Relaxed structures from a DFT study of Ag on Zn's site next to a vacancy of O in ZnO (P63mc)

They can include metastable forms and reference structures, such as a clean host or a free molecule. Learned potentials proposed many of the starting structures, and made any amorphous part.

A periodic cell (AgO149Zn149, charge +2, net moment 1 μB), relaxed in HSE06:
299
Lattice="16.2469 0 0 -8.1234 14.0702 0 0 0 15.663" pbc="T T T"
Zn -0.022 1.96 0.007
Zn 4.895 4.726 0.001
Zn 6.479 7.468 0.001
Zn -1.613 10.312 0.023
Zn 6.415 13.109 0.007
Zn 3.343 1.991 0.051
Zn 8.07 10.179 0.051
Zn -4.891 9.867 0.157
Zn -2.868 13.373 0.157
O 0.005 1.882 1.98
O 3.268 1.886 2.013
O 6.496 1.867 1.977
O 9.751 1.871 1.972
O 13.007 1.871 1.969
O -1.628 4.698 1.977
O 1.626 4.693 1.975
O 4.884 4.69 1.983
O 8.131 4.686 1.976
O 11.378 4.69 1.972
O -3.257 7.524 1.974
O -0.008 7.51 1.975
O 3.248 7.505 1.975
O 6.503 7.496 1.983
O 9.755 7.511 1.977
O -4.883 10.319 2.001
O -1.639 10.326 1.997
O 1.616 10.322 1.975
O 4.872 10.316 1.975
O 8.124 10.296 2.013
O -6.515 13.142 1.973
O -3.254 13.14 2.001
O -0.021 13.129 1.974
O 3.241 13.131 1.977
O 6.496 13.124 1.98
Zn 8.135 0.94 2.611
Zn 11.379 0.938 2.603
Zn 14.624 0.937 2.607
Zn 1.628 0.981 2.628
Zn 9.757 3.747 2.605
Zn 13.001 3.746 2.603
Zn -0.002 3.77 2.611
Zn 3.251 3.784 2.625
Zn 6.506 3.757 2.613
Zn -1.625 6.569 2.61
Zn 1.621 6.573 2.601
Zn 4.869 6.569 2.611
Zn 8.123 6.557 2.613
Zn 11.377 6.556 2.611
Zn 0.006 9.377 2.612
Zn 3.242 9.38 2.601
Zn 6.472 9.362 2.625
Zn -4.882 12.199 2.615
Zn 1.622 12.193 2.61
Zn 4.858 12.187 2.611
Zn 8.088 12.17 2.628
Zn 4.881 0.976 2.678
Zn -3.225 9.37 2.668
Zn 9.719 9.355 2.678
Zn -1.603 12.178 2.668
O 1.627 0.93 4.599
O 4.873 0.932 4.635
O 8.123 0.937 4.589
O 11.375 0.937 4.584
O 14.627 0.935 4.587
O 6.5 3.748 4.591
O 0 3.753 4.59
O 3.248 3.754 4.601
O 9.751 3.75 4.585
O 12.999 3.75 4.584
O -1.631 6.572 4.589
O 1.62 6.57 4.583
O 4.873 6.567 4.59
O 8.127 6.566 4.591
O 11.374 6.567 4.589
O -3.26 9.39 4.627
O -0.008 9.385 4.591
O 3.243 9.383 4.583
O 6.496 9.38 4.601
O 9.753 9.383 4.635
O -4.884 12.2 4.584
O -1.638 12.199 4.627
O 1.616 12.197 4.589
O 4.874 12.194 4.59
O 8.131 12.196 4.599
Zn -0.006 1.881 5.22
Zn 3.243 1.888 5.236
Zn 6.513 1.882 5.232
Zn 9.754 1.876 5.214
Zn 12.998 1.876 5.212
Zn -1.628 4.692 5.214
Zn 1.62 4.699 5.217
Zn 4.878 4.694 5.218
Zn 8.129 4.687 5.215
Zn 11.376 4.685 5.214
Zn -3.253 7.495 5.231
Zn -0.002 7.505 5.216
Zn 3.245 7.506 5.21
Zn 6.498 7.498 5.218
Zn 9.75 7.488 5.232
Zn -1.618 10.314 5.244
Zn 1.623 10.319 5.216
Zn 4.864 10.317 5.217
Zn 8.109 10.317 5.236
Zn 0.006 13.14 5.231
Zn 3.246 13.134 5.214
Zn 6.491 13.135 5.22
Zn -4.878 10.331 5.263
Zn -6.504 13.135 5.254
Zn -3.263 13.129 5.263
O -0.001 1.877 7.203
O 3.245 1.88 7.216
O 6.504 1.877 7.21
O 9.75 1.875 7.197
O 12.999 1.875 7.196
O -1.627 4.692 7.197
O 1.621 4.694 7.198
O 4.877 4.69 7.199
O 8.127 4.688 7.197
O 11.375 4.689 7.197
O -3.253 7.504 7.21
O -0.004 7.506 7.198
O 3.246 7.506 7.193
O 6.5 7.501 7.199
O 9.75 7.499 7.21
O -1.626 10.319 7.22
O 1.621 10.32 7.198
O 4.869 10.319 7.198
O 8.118 10.32 7.216
O -6.495 13.13 7.244
O -0.002 13.135 7.21
O 3.246 13.133 7.197
O 6.497 13.133 7.203
O -4.877 10.337 7.251
O -3.268 13.125 7.251
Zn 8.132 0.942 7.832
Zn 11.375 0.939 7.821
Zn 14.617 0.941 7.824
Zn 1.618 0.954 7.832
Zn 4.878 0.955 7.821
Zn 9.752 3.75 7.821
Zn 12.998 3.75 7.821
Zn -0.003 3.759 7.819
Zn 3.248 3.768 7.819
Zn 6.502 3.759 7.823
Zn -1.622 6.564 7.824
Zn 1.623 6.571 7.82
Zn 4.869 6.569 7.816
Zn 8.119 6.56 7.824
Zn 11.373 6.556 7.832
Zn -3.243 9.372 7.829
Zn 0.007 9.376 7.829
Zn 3.245 9.379 7.82
Zn 6.484 9.373 7.819
Zn 9.735 9.368 7.821
Zn -1.614 12.192 7.829
Zn 1.628 12.193 7.824
Zn 4.866 12.193 7.819
Zn 8.106 12.192 7.832
Zn -4.884 12.2 7.899
O 8.128 0.938 9.818
O 11.377 0.938 9.807
O 14.624 0.937 9.812
O 1.621 0.956 9.83
O 4.882 0.958 9.813
O 9.753 3.749 9.807
O 13 3.749 9.807
O 0 3.761 9.806
O 3.249 3.766 9.804
O 6.501 3.758 9.808
O -1.623 6.567 9.81
O 1.622 6.571 9.804
O 4.869 6.569 9.8
O 8.119 6.561 9.808
O 11.375 6.562 9.818
O -3.242 9.372 9.822
O -0.001 9.381 9.813
O 3.244 9.38 9.804
O 6.486 9.374 9.804
O 9.734 9.363 9.813
O -1.614 12.191 9.822
O 1.625 12.192 9.81
O 4.867 12.19 9.806
O 8.106 12.188 9.83
O -4.89 12.203 9.95
Zn -0.02 1.9 10.431
Zn 3.258 1.904 10.416
Zn 6.518 1.894 10.432
Zn 9.758 1.877 10.432
Zn 12.996 1.877 10.433
Zn -1.628 4.692 10.424
Zn 1.624 4.701 10.427
Zn 4.877 4.7 10.422
Zn 8.13 4.686 10.426
Zn 11.376 4.681 10.432
Zn -3.245 7.486 10.435
Zn 0.003 7.503 10.429
Zn 3.247 7.505 10.425
Zn 6.492 7.497 10.422
Zn 9.742 7.478 10.432
Zn -4.881 10.248 10.391
Zn -1.614 10.312 10.435
Zn 1.627 10.316 10.429
Zn 4.864 10.313 10.427
Zn 8.103 10.296 10.416
Zn 0.018 13.137 10.435
Zn 3.246 13.134 10.424
Zn 6.468 13.137 10.431
Zn -6.574 13.176 10.413
Zn -3.193 13.173 10.391
O -0.004 1.889 12.423
O 3.275 1.897 12.406
O 6.513 1.881 12.423
O 9.757 1.873 12.421
O 13.008 1.87 12.423
O -1.629 4.694 12.411
O 1.627 4.695 12.415
O 4.884 4.695 12.408
O 8.135 4.683 12.413
O 11.38 4.684 12.421
O -3.253 7.506 12.427
O -0.003 7.51 12.417
O 3.247 7.505 12.411
O 6.499 7.493 12.408
O 9.751 7.49 12.423
O -4.887 10.304 12.435
O -1.635 10.324 12.429
O 1.618 10.317 12.417
O 4.871 10.313 12.415
O 8.118 10.286 12.406
O -0.004 13.134 12.427
O 3.244 13.134 12.411
O 6.486 13.13 12.423
O -3.244 13.15 12.435
Zn -4.889 12.202 12.519
O -6.541 13.157 12.496
Zn 8.138 0.943 13.039
Zn 11.381 0.935 13.038
Zn 14.625 0.936 13.045
Zn 1.642 1.024 13.014
Zn 4.887 0.975 13.03
Zn 9.756 3.748 13.037
Zn 13.004 3.747 13.038
Zn -0.002 3.776 13.034
Zn 3.259 3.784 13.039
Zn 6.505 3.767 13.028
Zn -1.618 6.564 13.029
Zn 1.625 6.573 13.036
Zn 4.868 6.569 13.032
Zn 8.114 6.553 13.027
Zn 11.376 6.551 13.039
Zn -3.238 9.369 13.031
Zn 0.003 9.378 13.042
Zn 3.243 9.376 13.036
Zn 6.476 9.356 13.039
Zn 9.723 9.35 13.03
Zn 8.057 12.136 13.014
Zn -1.609 12.19 13.031
Zn 1.63 12.189 13.029
Zn 4.852 12.184 13.034
O 8.13 0.931 15.035
O 11.389 0.931 15.028
O 14.665 0.913 15.04
O 4.903 0.978 15.029
O 1.717 1.19 15.012
O 9.758 3.746 15.027
O 13.011 3.741 15.028
O -0.001 3.797 15.02
O 3.277 3.814 15.024
O 6.507 3.776 15.019
O 8.107 6.547 15.019
O -1.612 6.569 15.018
O 1.621 6.581 15.022
O 4.861 6.574 15.017
O 11.382 6.564 15.035
O 6.459 9.325 15.024
O 9.728 9.335 15.029
O -3.246 9.381 15.032
O -0.017 9.39 15.031
O 3.235 9.376 15.022
O 7.951 11.988 15.012
O -1.623 12.191 15.032
O 1.628 12.181 15.018
O 4.835 12.173 15.02
Ag -6.837 13.327 15.533
Zn 13.014 1.866 15.649
Zn 6.565 1.945 15.661
Zn 9.772 1.874 15.652
Zn -1.629 4.701 15.657
Zn 1.633 4.715 15.652
Zn 8.141 4.68 15.657
Zn 11.386 4.67 15.652
Zn -3.217 7.449 15.658
Zn 9.721 7.412 15.661
Zn 0.008 7.51 15.654
Zn 3.244 7.507 15.652
Zn 1.623 10.308 15.654
Zn 4.857 10.298 15.652
Zn 0.063 13.131 15.658
Zn 3.238 13.13 15.657

A periodic cell (AgO149Zn149, charge +1), relaxed in HSE06:
299
Lattice="16.2469 0 0 -8.1234 14.0702 0 0 0 15.663" pbc="T T T"
Zn 3.244 1.928 0.012
Zn 6.533 1.937 -0.001
Zn 9.712 7.444 -0.001
Zn -1.616 10.313 0.028
Zn 8.076 10.297 0.012
Zn -4.903 9.92 0.158
Zn -2.919 13.356 0.158
O 0.013 1.871 1.974
O 3.26 1.88 1.994
O 6.492 1.867 1.979
O 9.746 1.874 1.977
O 13.002 1.873 1.972
O -1.627 4.692 1.976
O 1.625 4.692 1.972
O 4.881 4.69 1.982
O 8.127 4.688 1.979
O 11.373 4.693 1.977
O -3.25 7.514 1.978
O -0.004 7.507 1.979
O 3.248 7.505 1.976
O 6.502 7.498 1.982
O 9.753 7.515 1.979
O -4.863 10.303 2.018
O -1.628 10.32 2.002
O 1.62 10.321 1.979
O 4.873 10.317 1.972
O 8.125 10.307 1.994
O -3.231 13.13 2.018
O -0.009 13.128 1.978
O 3.247 13.133 1.976
O 6.51 13.124 1.974
O -6.46 13.11 2.202
Zn 1.629 0.941 2.629
Zn 8.129 0.94 2.611
Zn 11.379 0.939 2.599
Zn 14.632 0.933 2.59
Zn 0.002 3.747 2.593
Zn 9.753 3.749 2.606
Zn 13 3.747 2.599
Zn 3.248 3.766 2.606
Zn 6.501 3.756 2.61
Zn -1.62 6.559 2.609
Zn 1.625 6.565 2.599
Zn 4.871 6.568 2.606
Zn 8.121 6.562 2.61
Zn 11.374 6.561 2.611
Zn 0.013 9.372 2.616
Zn 3.25 9.381 2.599
Zn 6.486 9.375 2.607
Zn 1.633 12.194 2.609
Zn 4.879 12.195 2.593
Zn 8.123 12.189 2.629
Zn 4.866 0.972 2.665
Zn -3.215 9.359 2.671
Zn 9.714 9.371 2.665
Zn -4.849 12.18 2.686
Zn -1.589 12.175 2.671
O 1.63 0.948 4.627
O 4.88 0.932 4.629
O 8.125 0.937 4.591
O 11.371 0.938 4.583
O 14.621 0.939 4.578
O 6.501 3.75 4.59
O -0.001 3.756 4.58
O 3.253 3.756 4.59
O 9.749 3.752 4.589
O 12.996 3.754 4.583
O -1.626 6.569 4.59
O 1.623 6.569 4.584
O 4.873 6.567 4.588
O 8.127 6.565 4.59
O 11.375 6.566 4.591
O -3.246 9.376 4.633
O -0.002 9.381 4.597
O 3.246 9.381 4.584
O 6.497 9.375 4.59
O 9.756 9.378 4.629
O -1.619 12.194 4.633
O 1.622 12.194 4.59
O 4.87 12.193 4.58
O 8.117 12.184 4.627
O -4.841 12.175 4.661
Zn -0.008 1.882 5.207
Zn 3.248 1.89 5.23
Zn 6.512 1.883 5.23
Zn 9.753 1.877 5.215
Zn 12.998 1.876 5.203
Zn -1.625 4.687 5.208
Zn 1.622 4.693 5.206
Zn 4.876 4.694 5.213
Zn 8.126 4.688 5.217
Zn 11.375 4.685 5.215
Zn -3.248 7.487 5.236
Zn 0.002 7.501 5.218
Zn 3.247 7.505 5.21
Zn 6.497 7.5 5.213
Zn 9.749 7.489 5.23
Zn -1.613 10.311 5.249
Zn 1.629 10.318 5.218
Zn 4.87 10.319 5.206
Zn 8.111 10.312 5.23
Zn -6.495 13.13 5.209
Zn 0.016 13.14 5.236
Zn 3.252 13.134 5.208
Zn 6.49 13.136 5.207
Zn -4.87 10.307 5.278
Zn -3.237 13.134 5.278
O -0.009 1.883 7.193
O 3.255 1.886 7.212
O 6.508 1.88 7.21
O 9.748 1.877 7.2
O 12.991 1.88 7.189
O -1.629 4.693 7.193
O 1.622 4.695 7.19
O 4.878 4.692 7.197
O 8.126 4.689 7.2
O 11.372 4.69 7.2
O -3.251 7.499 7.216
O -0.002 7.505 7.202
O 3.247 7.506 7.195
O 6.499 7.5 7.197
O 9.749 7.495 7.21
O -1.621 10.316 7.228
O 1.623 10.32 7.202
O 4.868 10.318 7.19
O 8.118 10.308 7.212
O -6.491 13.128 7.221
O 0.004 13.136 7.216
O 3.245 13.135 7.193
O 6.488 13.136 7.193
O -4.872 10.318 7.264
O -3.248 13.13 7.264
Zn 8.131 0.943 7.836
Zn 11.374 0.939 7.82
Zn 14.614 0.943 7.809
Zn 1.618 0.952 7.795
Zn 4.88 0.958 7.826
Zn -0.002 3.76 7.813
Zn 3.247 3.769 7.818
Zn 6.499 3.76 7.826
Zn 9.75 3.751 7.825
Zn 12.998 3.751 7.82
Zn -1.62 6.56 7.83
Zn 1.625 6.567 7.821
Zn 4.87 6.568 7.819
Zn 8.117 6.562 7.826
Zn 11.372 6.557 7.836
Zn -3.236 9.366 7.841
Zn 0.011 9.374 7.835
Zn 3.249 9.379 7.821
Zn 6.483 9.374 7.818
Zn 9.733 9.365 7.826
Zn -1.606 12.19 7.841
Zn 1.632 12.193 7.83
Zn 4.867 12.192 7.813
Zn 8.108 12.193 7.795
Zn -4.881 12.198 7.867
O 8.124 0.94 9.823
O 11.371 0.939 9.807
O 14.614 0.943 9.792
O 1.617 0.963 9.787
O 4.881 0.957 9.815
O -0.002 3.767 9.796
O 3.246 3.769 9.801
O 6.498 3.759 9.812
O 9.749 3.752 9.811
O 12.996 3.753 9.807
O -1.623 6.567 9.816
O 1.623 6.57 9.806
O 4.869 6.569 9.803
O 8.117 6.564 9.812
O 11.372 6.565 9.823
O -3.238 9.37 9.832
O 0.002 9.379 9.82
O 3.245 9.38 9.806
O 6.483 9.375 9.801
O 9.735 9.364 9.815
O -1.61 12.19 9.832
O 1.625 12.193 9.816
O 4.86 12.189 9.796
O 8.098 12.188 9.787
O -4.88 12.198 9.908
Zn -0.02 1.895 10.41
Zn 3.244 1.898 10.409
Zn 6.51 1.893 10.439
Zn 9.755 1.878 10.437
Zn 12.995 1.878 10.431
Zn -1.627 4.687 10.432
Zn 1.62 4.696 10.432
Zn 4.871 4.698 10.43
Zn 8.125 4.689 10.431
Zn 11.374 4.683 10.437
Zn -3.245 7.485 10.445
Zn 0.004 7.501 10.436
Zn 3.247 7.506 10.43
Zn 6.49 7.503 10.429
Zn 9.739 7.485 10.439
Zn -4.881 10.261 10.388
Zn -1.612 10.311 10.445
Zn 1.629 10.317 10.436
Zn 4.866 10.319 10.432
Zn 8.102 10.312 10.409
Zn 0.018 13.138 10.445
Zn 3.251 13.135 10.432
Zn 6.473 13.14 10.41
Zn -6.571 13.174 10.362
Zn -3.203 13.167 10.388
O -0.022 1.89 12.388
O 3.261 1.89 12.388
O 6.502 1.879 12.429
O 9.747 1.876 12.425
O 12.993 1.879 12.417
O -1.63 4.693 12.417
O 1.62 4.692 12.417
O 4.873 4.695 12.414
O 8.127 4.688 12.417
O 11.373 4.691 12.425
O -3.254 7.508 12.436
O -0.003 7.509 12.424
O 3.245 7.507 12.416
O 6.494 7.502 12.414
O 9.747 7.5 12.429
O -4.884 10.313 12.432
O -1.633 10.323 12.439
O 1.619 10.318 12.424
O 4.87 10.321 12.417
O 8.117 10.301 12.388
O -3.249 13.143 12.432
O -0.006 13.134 12.436
O 3.244 13.135 12.417
O 6.476 13.144 12.388
O -6.544 13.159 12.388
Zn -4.91 12.215 12.539
Zn 8.128 0.944 13.047
Zn 11.376 0.938 13.043
Zn 14.621 0.939 13.038
Zn 1.614 0.988 13.015
Zn 4.865 0.971 13.028
Zn 12.999 3.749 13.043
Zn -0.004 3.753 13.045
Zn 3.247 3.762 13.042
Zn 6.496 3.766 13.033
Zn 9.749 3.752 13.043
Zn -1.619 6.56 13.038
Zn 1.625 6.566 13.042
Zn 4.867 6.57 13.039
Zn 8.11 6.562 13.033
Zn 11.37 6.559 13.047
Zn -3.244 9.375 13.04
Zn 0.005 9.378 13.05
Zn 3.25 9.38 13.042
Zn 6.489 9.378 13.042
Zn 9.715 9.371 13.028
Zn -1.617 12.193 13.04
Zn 1.633 12.192 13.038
Zn 4.871 12.197 13.045
Zn 8.074 12.178 13.015
O 1.663 1.103 14.947
O 8 12.078 14.947
O 8.115 0.934 15.041
O 11.373 0.939 15.03
O 14.632 0.932 15.025
O 4.883 0.968 15.026
O -0.006 3.765 15.027
O 3.267 3.789 15.025
O 6.5 3.773 15.023
O 9.749 3.752 15.031
O 12.997 3.752 15.03
O -1.615 6.565 15.027
O 1.621 6.573 15.027
O 4.865 6.571 15.024
O 8.106 6.554 15.023
O 11.372 6.575 15.041
O 6.475 9.346 15.025
O -3.255 9.39 15.041
O -0.015 9.389 15.038
O 3.242 9.38 15.027
O 9.727 9.358 15.026
O -1.635 12.194 15.041
O 1.63 12.187 15.027
O 4.86 12.193 15.027
Zn 0.016 1.872 15.645
Zn 13.009 1.869 15.649
Zn 1.622 4.693 15.646
Zn 4.871 10.319 15.646
Ag -6.34 13.04 15.628
Zn 6.51 13.12 15.645
Zn 9.758 1.877 15.656
Zn -1.622 4.682 15.655
Zn 4.877 4.712 15.661
Zn 8.129 4.687 15.659
Zn 11.377 4.681 15.656
Zn -3.223 7.456 15.661
Zn 0.008 7.504 15.657
Zn 3.246 7.506 15.653
Zn 6.481 7.491 15.661
Zn 1.628 10.311 15.657
Zn 0.055 13.133 15.661
Zn 3.258 13.134 15.655

A periodic cell (AgO149Zn149, charge -1), relaxed in HSE06:
299
Lattice="16.2469 0 0 -8.1234 14.0702 0 0 0 15.663" pbc="T T T"
Zn 9.747 1.877 0
Zn -4.877 10.32 0
Zn 6.498 13.133 0
O -0.004 1.871 1.983
O 3.251 1.87 1.98
O 6.499 1.875 1.986
O 9.747 1.877 1.989
O 12.994 1.876 1.987
O -1.631 4.691 1.974
O 1.623 4.675 1.981
O 4.877 4.688 1.98
O 8.125 4.69 1.986
O 11.37 4.692 1.987
O -3.258 7.508 1.981
O -0.021 7.516 1.996
O 3.262 7.514 1.981
O 6.505 7.507 1.98
O 9.748 7.506 1.986
O -4.877 10.32 1.989
O -1.632 10.324 1.981
O 1.621 10.323 1.974
O 4.877 10.324 1.983
O 8.124 10.32 1.985
O -6.5 13.131 1.985
O -3.251 13.132 1.986
O -0.003 13.134 1.987
O 3.248 13.135 1.987
O 6.499 13.132 1.988
Zn 1.624 0.94 2.603
Zn 4.873 0.939 2.606
Zn 8.122 0.938 2.611
Zn 11.372 0.939 2.611
Zn 14.62 0.939 2.608
Zn -0.002 3.755 2.592
Zn 3.246 3.753 2.592
Zn 6.497 3.753 2.604
Zn 9.747 3.753 2.611
Zn 12.999 3.755 2.604
Zn -1.632 6.566 2.6
Zn 1.625 6.566 2.551
Zn 4.872 6.569 2.592
Zn 8.122 6.567 2.606
Zn 11.372 6.568 2.609
Zn -3.249 9.38 2.607
Zn -0.003 9.387 2.6
Zn 3.246 9.381 2.592
Zn 6.496 9.38 2.603
Zn 9.746 9.381 2.61
Zn -4.875 12.196 2.61
Zn -1.627 12.194 2.609
Zn 1.623 12.192 2.604
Zn 4.872 12.195 2.608
Zn 8.123 12.195 2.61
O 1.624 0.936 4.591
O 4.875 0.936 4.595
O 8.123 0.938 4.598
O 11.372 0.939 4.599
O 14.62 0.938 4.596
O 3.252 3.749 4.584
O -0.006 3.75 4.585
O 6.502 3.75 4.592
O 9.748 3.752 4.598
O 12.995 3.752 4.593
O -1.633 6.565 4.588
O 1.624 6.566 4.558
O 4.879 6.566 4.584
O 8.125 6.567 4.595
O 11.372 6.567 4.598
O -3.25 9.381 4.596
O -0.003 9.388 4.588
O 3.248 9.387 4.584
O 6.5 9.382 4.591
O 9.747 9.381 4.599
O -4.875 12.195 4.599
O -1.626 12.194 4.598
O 1.624 12.197 4.593
O 4.873 12.197 4.596
O 8.123 12.195 4.598
Zn 0 1.879 5.213
Zn 3.248 1.878 5.214
Zn 6.497 1.877 5.22
Zn 9.747 1.877 5.223
Zn 12.997 1.878 5.221
Zn -1.624 4.693 5.215
Zn 1.624 4.696 5.191
Zn 4.872 4.691 5.206
Zn 8.122 4.691 5.22
Zn 11.374 4.691 5.221
Zn -3.247 7.504 5.223
Zn 0.004 7.502 5.188
Zn 3.244 7.502 5.191
Zn 6.497 7.504 5.214
Zn 9.748 7.504 5.223
Zn -4.874 10.318 5.222
Zn -1.623 10.316 5.223
Zn 1.623 10.317 5.215
Zn 4.871 10.317 5.213
Zn 8.121 10.318 5.222
Zn -6.5 13.134 5.222
Zn -3.249 13.133 5.223
Zn 0 13.131 5.221
Zn 3.248 13.131 5.221
Zn 6.498 13.133 5.222
O 0 1.875 7.198
O 3.249 1.874 7.199
O 6.498 1.876 7.207
O 9.748 1.876 7.209
O 12.997 1.879 7.207
O -1.626 4.696 7.2
O 1.624 4.691 7.177
O 4.876 4.689 7.19
O 8.124 4.691 7.206
O 11.373 4.691 7.208
O -3.245 7.504 7.21
O 0 7.504 7.171
O 3.249 7.505 7.177
O 6.501 7.506 7.199
O 9.75 7.504 7.21
O -4.873 10.318 7.209
O -1.622 10.315 7.21
O 1.619 10.316 7.2
O 4.875 10.319 7.198
O 8.123 10.318 7.208
O -6.499 13.133 7.208
O -3.248 13.131 7.21
O 0 13.131 7.208
O 3.247 13.132 7.208
O 6.498 13.133 7.208
Zn 1.624 0.943 7.833
Zn 4.871 0.94 7.834
Zn 8.122 0.937 7.833
Zn 11.374 0.937 7.834
Zn 14.624 0.941 7.833
Zn 0.004 3.758 7.819
Zn 3.245 3.758 7.817
Zn 6.494 3.755 7.83
Zn 9.748 3.754 7.833
Zn 13.004 3.757 7.834
Zn -1.607 6.573 7.836
Zn 1.62 6.569 7.814
Zn 4.867 6.567 7.817
Zn 8.121 6.568 7.834
Zn 11.378 6.567 7.836
Zn -3.246 9.379 7.836
Zn 0.003 9.361 7.837
Zn 3.247 9.374 7.819
Zn 6.495 9.378 7.833
Zn 9.748 9.38 7.835
Zn -4.874 12.195 7.835
Zn -1.623 12.189 7.836
Zn 1.623 12.187 7.834
Zn 4.872 12.191 7.833
Zn 8.122 12.195 7.835
O 1.625 0.941 9.817
O 4.873 0.935 9.819
O 8.123 0.936 9.818
O 11.374 0.938 9.82
O 14.622 0.939 9.816
O -0.007 3.751 9.794
O 3.253 3.752 9.794
O 6.5 3.752 9.814
O 9.75 3.753 9.818
O 13.003 3.758 9.818
O -1.599 6.582 9.819
O 1.613 6.573 9.78
O 4.876 6.563 9.794
O 8.125 6.568 9.819
O 11.382 6.57 9.821
O -3.249 9.38 9.821
O -0.001 9.35 9.819
O 3.247 9.387 9.794
O 6.497 9.379 9.817
O 9.748 9.381 9.82
O -4.874 12.194 9.82
O -1.623 12.184 9.821
O 1.622 12.186 9.818
O 4.873 12.195 9.816
O 8.124 12.194 9.82
Zn 0.001 1.889 10.445
Zn 3.248 1.89 10.448
Zn 6.496 1.878 10.443
Zn 9.748 1.876 10.444
Zn 13 1.882 10.444
Zn -1.61 4.702 10.447
Zn 1.623 4.704 10.448
Zn 4.866 4.695 10.439
Zn 8.121 4.692 10.443
Zn 11.377 4.692 10.444
Zn -3.23 7.502 10.447
Zn 3.237 7.499 10.448
Zn 6.486 7.498 10.448
Zn 9.752 7.502 10.446
Zn -4.872 10.317 10.446
Zn -1.613 10.303 10.447
Zn 1.622 10.3 10.447
Zn 4.863 10.311 10.445
Zn 8.119 10.316 10.445
Zn -6.499 13.138 10.445
Zn -3.246 13.13 10.446
Zn 0.001 13.128 10.444
Zn 3.246 13.127 10.444
Zn 6.496 13.134 10.443
Zn 0.014 7.496 10.568
O -0.014 1.865 12.426
O 3.26 1.869 12.429
O 6.502 1.875 12.428
O 9.747 1.877 12.429
O 12.993 1.883 12.43
O 1.612 4.608 12.384
O -1.634 4.715 12.429
O 4.881 4.686 12.421
O 8.126 4.688 12.428
O 11.371 4.691 12.428
O -3.211 7.493 12.433
O 6.51 7.499 12.429
O 9.765 7.501 12.431
O 3.314 7.557 12.384
O -4.864 10.313 12.432
O -1.596 10.29 12.433
O 1.599 10.314 12.429
O 4.877 10.336 12.426
O 8.125 10.316 12.43
O -6.496 13.132 12.43
O -3.238 13.119 12.431
O -0.001 13.134 12.428
O 3.241 13.133 12.43
O 6.497 13.133 12.429
Ag 1.089 6.875 12.858
Zn 4.875 0.934 13.049
Zn 1.625 0.952 13.044
Zn 0.005 3.768 13.042
Zn 3.225 3.784 13.041
Zn 6.493 3.756 13.05
Zn -1.501 6.633 13.01
Zn 4.834 6.572 13.041
Zn 8.128 6.567 13.05
Zn 0.004 9.24 13.01
Zn 3.239 9.368 13.042
Zn 6.487 9.374 13.044
Zn 8.122 12.195 13.05
Zn 8.123 0.936 13.053
Zn 11.372 0.939 13.052
Zn 14.617 0.94 13.053
Zn 9.749 3.754 13.053
Zn 13.007 3.767 13.052
Zn 11.401 6.567 13.051
Zn -3.234 9.371 13.052
Zn 9.751 9.378 13.051
Zn -4.871 12.193 13.051
Zn -1.611 12.169 13.051
Zn 1.616 12.179 13.052
Zn 4.87 12.198 13.053
O 1.623 0.936 15.035
O 4.876 0.934 15.038
O 8.123 0.939 15.041
O 11.371 0.94 15.04
O 14.617 0.936 15.041
O -0.01 3.743 15.036
O 3.253 3.745 15.035
O 6.501 3.751 15.039
O 9.747 3.752 15.041
O 12.992 3.752 15.04
O -1.64 6.573 15.02
O 4.882 6.566 15.035
O 8.128 6.566 15.038
O 11.369 6.567 15.037
O -3.257 9.385 15.038
O -0.013 9.39 15.02
O 3.253 9.394 15.036
O 6.5 9.384 15.035
O 9.747 9.382 15.039
O -4.876 12.195 15.039
O -1.627 12.197 15.037
O 1.622 12.199 15.039
O 4.874 12.2 15.041
O 8.122 12.195 15.038
O 1.612 6.573 15.155
Zn -1.621 4.702 15.64
Zn 1.622 4.706 15.625
Zn 4.866 4.695 15.65
Zn 3.234 7.499 15.625
Zn 1.616 10.309 15.64
Zn -0.001 1.879 15.655
Zn 3.248 1.879 15.651
Zn 6.496 1.878 15.659
Zn 12.997 1.879 15.661
Zn 8.121 4.692 15.659
Zn 11.373 4.693 15.661
Zn -3.248 7.504 15.652
Zn -0.005 7.507 15.656
Zn 6.495 7.504 15.651
Zn 9.748 7.505 15.66
Zn -1.624 10.317 15.652
Zn 4.871 10.318 15.655
Zn 8.121 10.318 15.659
Zn -6.5 13.135 15.659
Zn -3.25 13.132 15.66
Zn -0.002 13.131 15.661
Zn 3.246 13.132 15.661
